{"formula": "SrAl5Si", "sg": "P4/mmm", "xc": "r²SCAN", "volume per atom [Å3/atom]": 21}
{"formula": "Mn2NiBe", "sg": "P4/nmm", "case": "(110) facet", "xc": "r²SCAN", "specific surface energy [J/m^2]": 2.1}
{"formula": "Ba3Ti3O6(BO3)2", "sg": "P31m", "xc": "r2SCANh", "high-frequency relative permittivity": 4.10, "wavenumber of the lowest optical phonon at the Γ point [cm⁻¹]": 76, "frequency of the highest optical mode at the Γ point (LO–TO splitting included) [cm⁻¹]": 1394}
{"formula": "ordered Mg2W1.5Mo1.5O8", "sg": "P3m1", "xc": "r²SCAN", "enthalpy of formation [eV/atom]": -2.4}